Computed values

Crystal, Symmetry, Case, Method, Remark, Electron band mass [m₀]
PbCdSSe, R3m, "biaxial ε∥ = +1.5%, (0001) plane", rev-vdW-DF2, -, 0.22
Hf₂ZrGeO₈, Cm, lattice fixed to that of Hf₂TiGeO₈, LDA, -, 0.91
ordered Ba₀.₅Sr₀.₅Hf₀.₅Ti₀.₅O₃, Cm, uniaxial strain ∥ [001]: +2%, PBE, -, 0.73
Cd₂ZnSeTe₂, P3m1, -, PBE, doubtful: the gap is so narrow that the bands may be inverted, 0.06
SnZnO₂, P4mm, -, PBE+D3, -, 0.45
ordered InTe₀.₂₅Se₀.₅S₀.₂₅, P3m1, -, PBE+D3(BJ), doubtful: the gap is so narrow that the bands may be inverted, 0.06
MgCd₂SnO₄, Amm2, uniaxial strain ∥ [010]: +1%, r2SCAN+D3(BJ), -, 0.39
MgTiGeO5, Amm2, -, PBEsol, -, 1.03
cubic lead zirconate, -, -, PBE, -, 0.28
MgCd2Te3, P3m1, -1.2% uniaxial strain along [11-20], PBEsol, -, 0.09
Si2P2O, Cmc21, +2% biaxial strain in the (001) plane, TPSS, -, 0.48
Ba₂PbZr₃O₉, P4/mmm, -, LDA, doubtful, 0.58
LiMg₆GaO₈, P4/mmm, -, mBJ, -, 0.54
B₃P₂As, I4̄m2, uniaxial strain ∥ [100]: +1%, LDA, -, 0.33
MgZn2O3, P3m1, -, mBJ, -, 0.42
NaLiTaNbO6, C2, +2% biaxial strain in the (100) plane, GLLB-SC, doubtful, 5.21
GeSi₁₃, Cm, "biaxial ε∥ = -1.5%, (001) plane", PBEsol, doubtful: the gap is so narrow that the bands may be inverted, 0.26
PbSnHfTiO₆, F4̄3m, -, LAK, -, 0.87
Ga2AlAs3, Cm, -, AM05, -, 0.03
BeMgO₂, P3m1, -, mBJ, -, 0.68
SnSiO4, Cmmm, -, LDA, -, 0.30
B3AlN2P2, P3m1, -, r2SCAN, doubtful, 0.29
KYHf₂O₆, Amm2, lattice fixed to that of KLaHf₂O₆, PBEsol, -, 1.10
ordered In₀.₄Ga₀.₂Al₀.₄Sb, Imm2, -, PBEsol, -, 0.03